KTlLa4O4Te3 in Cmmm | r2SCAN | crystal density: 6.31 g/cm3 | crystal binding energy relative to isolated atoms: 5.52 eV per atom
ScHf4C4N in I4/mmm | r2SCAN | atomic volume: 12.3 A^3/atom